Task: estimate the r²SCAN result for cubic H6 Rh1 Yb2 (space group #225).
Answer: density 8.37 g/cm³, energy above competing phases 73 meV/atom, cohesive energy 3.24 eV/atom and states at Fermi level 0.30 per eV per atom

Q: What does r²SCAN+rVV10 give for orthorhombic Si3 Te1 Zr2 (space group #63)?
A: The density is 5.59 g/cm³, the energy above competing phases is -3 meV/atom, the cohesive energy is 5.62 eV/atom and the states at Fermi level is 0.22 per eV per atom.

Task: estimate the rev-vdW-DF2 result for tetragonal Br1 Cs1 F1 (space group #123).
Answer: density 4.36 g/cm³, energy above competing phases 183 meV/atom and states at Fermi level 0.20 per eV per atom

Task: estimate the r²SCAN+rVV10 result for La2AcIn (space group Cmcm).
Answer: density 7.58 g/cm³, energy above competing phases 23 meV/atom, cohesive energy 4.09 eV/atom and states at Fermi level 1.15 per eV per atom

Task: estimate the r²SCAN result for hexagonal Al1 K1 Sn1 (space group #194).
Answer: density 3.02 g/cm³, energy above competing phases 54 meV/atom and cohesive energy 2.76 eV/atom

Q: What does r²SCAN+rVV10 give for trigonal Ba1 Mg2 P2 (space group #164)?
A: The density is 3.31 g/cm³, the energy above competing phases is -120 meV/atom and the cohesive energy is 3.72 eV/atom.

Q: What does r²SCAN give for rhombohedral ordered Na0.5Li2.5Sn (space group #160)?
A: The density is 3.07 g/cm³, the energy above competing phases is 73 meV/atom, the cohesive energy is 2.26 eV/atom and the states at Fermi level is 0.30 per eV per atom.

Q: What does r²SCAN give for rhombohedral Ac1 Sc1 Se2 (space group #160)?
A: The density is 6.87 g/cm³, the cohesive energy is 5.06 eV/atom and the states at Fermi level is 0.409 per eV per atom.

Q: What does r²SCAN give for orthorhombic Ca2 Ge1 In2 Sr1 (space group #63)?
A: The density is 4.28 g/cm³, the energy above competing phases is 60 meV/atom, the cohesive energy is 3.05 eV/atom and the states at Fermi level is 0.36 per eV per atom.

Q: What does r²SCAN+rVV10 give for tetragonal Al2 Pt2 Sr1 (space group #129)?
A: The density is 9.04 g/cm³, the energy above competing phases is 9 meV/atom, the cohesive energy is 5.36 eV/atom and the states at Fermi level is 0.48 per eV per atom.

Task: estimate the r²SCAN result for hexagonal B1 Cs1 Pd3 (space group #191).
Answer: density 7.07 g/cm³, cohesive energy 3.79 eV/atom and states at Fermi level 0.357 per eV per atom

Q: What does GGA-PBEsol give for cubic Al1 Be1 Pd2 (space group #225)?
A: The density is 8.16 g/cm³ and the states at Fermi level is 0.37 per eV per atom.

Q: What does r²SCAN give for tetragonal Ge2 Mg1 Y2 (space group #127)?
A: The density is 5.16 g/cm³, the cohesive energy is 4.42 eV/atom and the states at Fermi level is 0.25 per eV per atom.

Task: estimate the r²SCAN result for orthorhombic F2 S3 Si1 Sr2 (space group #62).
Answer: density 3.56 g/cm³, energy above competing phases -24 meV/atom and cohesive energy 4.93 eV/atom

Q: What does r²SCAN give for Ca2ZnGe2 (space group P4/mbm)?
A: The density is 4.31 g/cm³, the cohesive energy is 3.21 eV/atom and the states at Fermi level is 0.313 per eV per atom.

Task: estimate the optB86b-vdW result for monoclinic Br1 H2 O2 Y1 (space group #11).
Answer: density 4.45 g/cm³ and energy above competing phases -37 meV/atom

Q: What does r²SCAN give for rhombohedral lithium metavanadate (space group #161)?
A: The density is 3.73 g/cm³, the energy above competing phases is 26 meV/atom and the cohesive energy is 5.46 eV/atom.
When LiVO3 (C2/c) is measured, the density is 3.005 g/cm³ (single crystal, Archimedes).

Q: What does r²SCAN give for monoclinic Ir1 O6 Rh2 (space group #12)?
A: The density is 8.32 g/cm³, the energy above competing phases is 60 meV/atom, the cohesive energy is 4.81 eV/atom and the states at Fermi level is 0.45 per eV per atom.

Task: estimate the r²SCAN+rVV10 result for RbRh2H7 (space group Cmmm).
Answer: density 5.44 g/cm³, energy above competing phases 40 meV/atom, cohesive energy 3.02 eV/atom and states at Fermi level 0.15 per eV per atom

Q: What does r²SCAN give for hexagonal As1 Ba2 Cu1 S1 (space group #194)?
A: The density is 5.24 g/cm³, the energy above competing phases is 11 meV/atom and the cohesive energy is 4.26 eV/atom.

Task: estimate the r²SCAN result for orthorhombic Ca1 H5 Pt1 (space group #71).
Answer: density 5.98 g/cm³, cohesive energy 3.29 eV/atom and states at Fermi level 0.037 per eV per atom

Q: What does r²SCAN+rVV10 give for Th3Si3Br2 (space group C2/m)?
A: The density is 7.78 g/cm³, the cohesive energy is 5.63 eV/atom and the states at Fermi level is 0.41 per eV per atom.

Task: estimate the r²SCAN result for rhombohedral As1 Cs1 F6 Sn1 (space group #160).
Answer: density 3.43 g/cm³, energy above competing phases 108 meV/atom and cohesive energy 3.83 eV/atom

Task: estimate the r²SCAN+D4 result for tetragonal zinc carbodiimide (space group #122).
Answer: density 3.40 g/cm³ and energy above competing phases -126 meV/atom